Computed values

* C10H8N2S (space group P-1), pressure: 4.5 GPa: r2SCAN+D3(BJ)-ATM theoretical smallest direct gap 3.206 eV
* InGa4P3Sb2 (space group Imm2), uniaxially strained by +1.6% along [001]: hybrid DFT (HSE06) theoretical smallest direct gap 0.727 eV, energy relative to the unstrained cell 1.510 meV/atom, uniaxial stress, positive in tension 1.263 GPa